Simulation summary

| Crystal | Space group | Method | Remark | Result | measured |
|---|---|---|---|---|---|
| Ga4SnSb2Se | I-42m, No. 121 | DFT-r2SCAN | doubtful: the gap is so narrow that the bands may be inverted | directionally averaged hole effective mass (harmonic mean) 0.054 m_0 | - |
| SnGe2 | Imm2, No. 44 | DFT-PBEsol | - | V/N 26.6 Å3/atom | - |
| KRhSSe | R3m, No. 160 | DFT (LDA) | - | enthalpy of formation -0.92 eV atom⁻¹ | - |
| Mg6LaHf | P4/mmm | DFT-PBEsol | - | V/N 23.5 Å3/atom | - |
| Na2H2ClF3 | Pm, No. 6 | r2SCAN+D3(BJ)-ATM | - | electron band mass 0.54 m_0 | - |
| MnInAl | P4_2/mmc, No. 131 | SevenNet-l3i5 (machine-learned potential) | not the ground state; without LO-TO splitting | highest optical phonon frequency at Γ 273 1/cm | - |
| Sr2Bi2O2S3 | C2/m | DFT-r2SCAN | - | electron band mass 0.42 m_0 | - |
| hcp Ag | P63/mmc | DFT-r2SCAN | - | density of states within about 0.4 eV of the Fermi energy 0.264 states/eV per atom; direction-averaged Drude plasma frequency 9.243 eV; free-carrier plasma energy in the ab plane 9.235 eV; Drude plasma frequency for light polarized along c 9.260 eV; orientation-averaged ρλ product 8.433 10⁻¹⁶ Ω m²; basal-plane ρλ 8.269 10⁻¹⁶ Ω m² | Ag (Fm-3m): plasma energy = 9 eV, plasma energy = 9.1 eV (300 K, infrared Drude fit); Ag (phase not stated): plasma energy = 9.01 eV (Drude fit to measurements, epsilon infinity taken as 1) |